Q: What does r²SCAN+rVV10 give for NaK3S3Cl2 (Pmn21)?
A: The ρ_calc is 2.07 g/cm3, the decomposition energy ΔEd (compound minus competing phases) is 68 meV/atom and the cohesive energy of the solid is 3.21 eV atom⁻¹.

Task: estimate the DFT (r2SCAN) result for Li6GeSi2O9 (Cmc21).
Answer: total magnetic moment per atom 0.00 μ_B/atom